Simulation summary

| crystal | space group | system | functional | result |
|---|---|---|---|---|
| NbW2Mo | Imm2 | - | rev-vdW-DF2 | N(E) within ~0.2 eV of E_F 0.432 states/eV per atom; average electron speed at the Fermi level 7.562 10⁵ m/s |
| AuCuSn2(11-20) | P-3m1, trigonal | 6.3 Å thick layer | PBE | N(E) within ~0.2 eV of E_F 0.629 states/eV per atom |
| TiSi | - | (010) surface slab, with a thickness of about 8 Å | r²SCAN | N(E) within ~0.2 eV of E_F 0.763 states/eV per atom |
| TiSi2 | - | (001) film, about 7 Å thick | PBEsol | N(E) within ~0.2 eV of E_F 0.458 states/eV per atom |
| SnSTe | P3m1 | sheet, 5 layers | PBEsol+D3 | N(E) within ~0.2 eV of E_F 0.327 states/eV per atom |
| BaCa5 | C2/m | (010) surface, 12.0 Å film | PBE+D4 | N(E) within ~0.2 eV of E_F 1.325 states/eV per atom |
| VW(1 0 0) | Cmmm, orthorhombic | 10.8 Å thick layer | PBE | N(E) within ~0.2 eV of E_F 1.427 states/eV per atom |
| IrCuAl2 | Cmme | (110) surface, 10.8 Å film | PBE+rVV10L | N(E) within ~0.2 eV of E_F 0.317 states/eV per atom |
| δ-WN(11-20) | P-6m2, hexagonal | 10.0 Å thick layer | r²SCAN+rVV10 | N(E) within ~0.2 eV of E_F 0.392 states/eV per atom |
| CoFe(11-20) | R-3m, rhombohedral | 6.3 Å thick layer | PBE | N(E) within ~0.2 eV of E_F 1.276 states/eV per atom; spin polarisation near the Fermi level -74.44 %; largest local magnetic moment (spin contribution) 2.919 μB |
| ScInNb2S4Se4 | Cm, monoclinic | 2D sheet, 2-layer stack | vdW-DF-cx | N(E) within ~0.2 eV of E_F 0.179 states/eV per atom |
| TiW2 | C2/m, monoclinic | - | LDA | N(E) within ~0.2 eV of E_F 0.902 states/eV per atom |